First-principles data

Calculations on a top Al atom (originally bonded to 5 F) carrying 2 I (the surface has 2 F fewer) on α-AlF3 (11-20) surface (surface area of 1.39 nm² per cell) with r2SCAN+rVV10 (remark: a state may be metastable) yield a q_Bader(Al) of 2.57 e, a total Bader charge of the ligands of -1.39 e, a distance the Al atom is displaced outwards of 0.01 Å, a shortest surface bond of the Al atom of 1.79 Å and a number of remaining Al–surface bonds of 3.
With r2SCAN, we obtain for an Al(Sc) center in cubic Sc2O3 (8a site, CN = 6 (O), d_avg = 2.12 Å) an aluminum Bader net charge at a total defect charge of +2 of 2.59 e.